2H-AlN, vacancy-B pair (V_Al–B_Al), charge -1, spin 1, about C1 symmetry, nucleus: Al with 4 N at 1.87 to 1.93 Å, 4.55 Å from the atom with the most spin | HSE06 | quadrupole coupling constant CQ(²⁷Al): 6.07 MHz | EFG asymmetry parameter η: 0.18 | net unpaired spin inside the atomic Voronoi polyhedron: -0.003 electrons | site-projected net spin of s character (PAW sphere): -0.003 electrons | site-projected net spin of p character (PAW sphere): -0.006 electrons | d-projected spin magnetization within the atom's PAW sphere: 0.003 electrons
corundum (Al2O3), Cu-N pair (Cu_i–N_O), charge -1, spin 1/2, about C1 symmetry, nucleus: Al with 5 O at 1.79 to 2.08 Å and 1 Cu at 2.12 Å, with the most spin | HSE06 (remark: this charge is never the stable one) | quadrupole coupling constant CQ(²⁷Al): -19.8 MHz | EFG asymmetry parameter η: 0.04 | net unpaired spin inside the atomic Voronoi polyhedron: 0.257 electrons | site-projected net spin of s character (PAW sphere): 0.116 electrons | site-projected net spin of p character (PAW sphere): 0.073 electrons | d-projected spin magnetization within the atom's PAW sphere: 0.011 electrons